{"formula": "InGaZnO4 (amorphous, low density, 5.53 g/cm³)", "case": "O atom (bonded to 1 In, 1 Ga and 1 Zn at 1.83 to 2.23 Å), defect-free, melt-quenched sample 3", "xc": "r2SCAN with semicore states", "remark": "such values missed their lab check; a learned potential made the glass", "C_Q (e²qQ/h) of ¹⁷O [MHz]": -3.39}